Calculated properties

* calcium peroxide (CaO₂) (I4₁/amd, tetragonal): HSE (remark: doubtful: it includes the strain energy of another functional's geometry) formation energy -1.0 eV per atom; vs measured: CaO2 (tetragonal, I4/mmm): formation enthalpy = -659 kJ/mol
* Al₇Ni₅ (Pmm2, orthorhombic): SevenNet-l3i5 (machine-learned potential) formation energy -0.4 eV per atom
* Cu12InSn2 (I4/m): PET-OMAD-S (machine-learned potential) formation energy 0.0 eV per atom
* Sc2Ni3MnGe4 (P-4m2): GGA-PBEsol formation energy -0.6 eV per atom
* Zr₃TiSe₈ (Cmmm, orthorhombic): MACE-MPA-0 (machine-learned potential) formation energy -1.1 eV per atom
* TaSn2 (Fddd): r²SCAN formation energy 0.0 eV per atom
* Ti₄PbC₂Se (P6̄m2, hexagonal): TM (remark: doubtful: it includes the strain energy of another functional's geometry) formation energy -0.9 eV per atom
* Ag2Cu5 (I4/mmm), started as Immm: r²SCAN+D4 formation energy 0.1 eV per atom
* Ti₄Si₃O (Cmmm, orthorhombic): r²SCAN formation energy -0.8 eV per atom
* CdMgSTe (I4̄m2, tetragonal): PET-OMAD-S (machine-learned potential) formation energy -0.7 eV per atom
* Ca₂TaIr₄Si₃ (P4̄m2, tetragonal): MS2 (remark: doubtful: it includes the strain energy of another functional's geometry) formation energy -0.7 eV per atom
* TaPt₂Pd (Pmmn, orthorhombic): WC formation energy -0.7 eV per atom
* SrNi₂O₃ (Cmmm, orthorhombic): LAK (remark: doubtful: it includes the strain energy of another functional's geometry) formation energy -1.8 eV per atom
* NiZn₂Al (P6₃/mmc, hexagonal): HSE (remark: doubtful: it includes the strain energy of another functional's geometry) formation energy -0.3 eV per atom
* Cs₃BiO₄ (Imm2, orthorhombic): GGA-PBEsol formation energy -1.3 eV per atom
* FeRh₄Si₂ (R3̄m, rhombohedral): DFT-LDA formation energy -0.6 eV per atom
* Ti3Ge (Pm-3n): PET-OMat-S (machine-learned potential) formation energy -0.4 eV per atom
* TiNb₃Ga₄ (Pmm2, orthorhombic): DFT-LDA (remark: doubtful: it includes the strain energy of another functional's geometry) formation energy -0.4 eV per atom
* La₂Au₆Al (P3̄m1, trigonal): PET-MAD-S 1.6 (machine-learned potential) formation energy -0.7 eV per atom
* Cs₂Ba₂STe₂ (C2/m, monoclinic): DFT-LDA (remark: doubtful: it includes the strain energy of another functional's geometry) formation energy -1.4 eV per atom
* LaPt₂Ga₂ (P4/nmm, tetragonal): SCAN (remark: doubtful: it includes the strain energy of another functional's geometry) formation energy -1.2 eV per atom
* NiPt₃ (P4/mmm, tetragonal): rSCAN (remark: not the ground state; doubtful) formation energy -0.1 eV per atom
* TiGe (Cmmm, orthorhombic): DFT-LDA formation energy -0.6 eV per atom
* SrOs₂O₆ (P6₃/mcm, hexagonal): N12 formation energy -1.4 eV per atom